Computed values

formula & symmetry & theory & result \\
\hline
Mg$_2$HgCdSe$_4$ & I$\bar{4}$2m, tetragonal & r2SCAN+rVV10 & bulk modulus B 52 GPa \\
Tl2Nb3Br9 & C2/m & r2SCAN+rVV10 & number of 6s electrons per thallium atom in filled states 2.0; thallium 6s band centre (filled states only, valence band top at zero) -4.79 eV; number of 6p electrons per thallium atom in filled states 0.8; number of 4d electrons per niobium atom in filled states 4.0; niobium 4d band centre (filled states only, valence band top at zero) -2.83 eV; number of 4p electrons per bromine atom in filled states 5.3 \\
MgZnPdF$_6$ & P$\bar{3}$1c, trigonal & r2SCAN & maximum local spin magnetic moment μ$_{spin}$ within a sphere 1.46 Bohr magnetons; mean spin-splitting energy over the uppermost 1 eV of the occupied bands 0.005 eV; average spin splitting within 1 eV above the conduction band minimum 0.004 eV; energy difference E$_{non}$-AM − E$_{AM}$ between the most stable non-altermagnetic and altermagnetic orders 2.0 meV per magnetic atom \\
Al2GeO5 & Cmcm & r2SCAN & elastic constant C$_{11}$ 357 GPa; elastic constant C$_{12}$ 144 GPa; elastic constant C$_{13}$ 193 GPa; elastic constant C$_{22}$ 378 GPa; elastic constant C$_{23}$ 89.1 GPa; elastic constant C$_{33}$ 379 GPa \\
Hf$_3$TiN & C2/m, monoclinic & r2SCAN & colour parameter L* 77; a* (CIELAB colour) -1; CIE b* 1; C* 1 \\
Ba$_2$HgZnO$_2$Se$_2$ & P3m1, trigonal & HSE06 & calculated E$_g$ (direct) 1.87 eV; calculated band gap in the presence of spin-orbit coupling 1.74 eV; calculated spin-orbit-corrected direct band-gap energy 1.74 eV \\
Ca$_2$Ir$_2$Zn$_3$Sn & Cm, monoclinic & r2SCAN & absorption cross section per unit volume of a small sphere in water from 400 to 700 nm 20 μm²/μm³; absorption cross section per unit volume of a small sphere in water from 700 to 1350 nm 5.6 μm²/μm³ \\
Li$_6$NBr$_2$Cl & I4/m, tetragonal & r2SCAN & formation energy per atom -1.28 eV per atom \\
Ca$_2$TiSiO$_6$ & Fm$\bar{3}$m, cubic & r2SCAN & energy separation between the two highest valence bands 0.00 eV \\
CuSeO3·2H2O & P212121 & r2SCAN & bandgap pressure coefficient α$_P$ 5.5 meV/GPa; calculated hydrostatic deformation potential of the gap (dE_g/dlnV) -0.26 eV; calculated volume deformation potential of the minimum direct band gap -0.26 eV; d ln M/d ln V -0.01; bulk modulus of elasticity 47.0 GPa \\
La$_2$CuPtO$_6$ & P2$_1$/m, monoclinic & r2SCAN+U & number of 5d electrons per lanthanum atom in filled states 1.1; lanthanum 5d band centre (filled states only, valence band top at zero) -3.37 eV; number of 4f electrons per lanthanum atom in filled states 0.2; lanthanum 4f band centre (filled states only, valence band top at zero) -2.36 eV; number of 3d electrons per copper atom in filled states 9.2; copper 3d band centre (filled states only, valence band top at zero) -3.63 eV \\
TaPt$_8$Ga$_2$ & C2/m, monoclinic & r2SCAN & real dielectric function ε$_1$(633 nm) 6.1; optical dielectric constant (imaginary part, 633 nm) 27 \\
NaAg2HCl4 & Fmm2 & r2SCAN & shortest H–Cl bond length 1.56 Å; shortest Ag–Cl bond length 2.72 Å; shortest Na–Cl bond length 2.73 Å \\
WMo2Se6 & P-6m2 & r2SCAN+rVV10 & number of 5d electrons per tungsten atom in filled states 5.0; tungsten 5d band centre (filled states only, valence band top at zero) -3.12 eV; number of 4d electrons per molybdenum atom in filled states 5.2; molybdenum 4d band centre (filled states only, valence band top at zero) -3.02 eV; number of 4p electrons per selenium atom in filled states 4.2; selenium 4p band centre (filled states only, valence band top at zero) -3.57 eV \\
La5C2I9 & P-1 & r2SCAN+rVV10 shifted to the HSE06 gap & index of refraction at 29° to the a-axis for a wavelength of 589 nm 2.55; n(589 nm) at 37° from c 2.71; index of refraction at 27° to the b-axis for a wavelength of 589 nm 3.11 \\
Ca5ZnGa4 & P4/mmm & r2SCAN & formation energy per atom -0.43 eV per atom \\